Calculated properties

CuSn₂Sb₃ (Cc) | r²SCAN | shortest bond length from Sb to its first coordination sphere: 2.528 Å | distance from Sb to its farthest first-shell neighbor: 2.873 Å
Sr4O2TeSe (Amm2) | HSE | strong-absorption edge at α = 10 × 10⁴ cm⁻¹: 3.712 eV | reflectance R at λ = 589 nm: 14.18 % | index of refraction n for 589 nm light: 2.208 | k at 589 nm: 0.000 | index of refraction n for 193 nm light: 1.902 | k at 193 nm: 1.601
In3Al2NSb4 (C2) | r²SCAN | calculated density: 5.478 g/cm^3 | average nearest-neighbor distance ⟨dNN⟩: 2.386 Å | a-axis lattice constant: 13.22 Å | lattice constant b: 6.046 Å | length of lattice vector c: 9.477 Å | conventional unit cell angle β: 134.0 deg
Co2Ti3Al3 (P4/mmm) | GGA-PBEsol (remark: without LO-TO splitting) | top zone-centre optical mode: 346 1/cm
C₂H₆Br₂SSe (P2₁/c) | TASK | theoretical minimum vertical band gap: 2.974 eV
C₁₀H₂₄Cu₂N₄O₈ (P-1), at 0.5 GPa | HISS (remark: not the ground state) | max. atomic spin moment ms: 0.749 Bohr magnetons
Cd4Bi3SbO14 (C2/m) | r²SCAN | mean radius of the first coordination shell around the cadmium site: 2.498 Å
As2Se3 (C2/m), +1% uniaxial strain along [010] | HSE06+D3 | theoretical minimum vertical band gap: 1.097 eV | energy difference ΔE with respect to the unstrained lattice: 0.747 meV/atom | uniaxial stress (tension positive): 0.966 GPa; vs measured: unstrained As2Se3 (phase not stated): smallest direct gap 2.0 eV (single crystal, 300 K, optical absorption)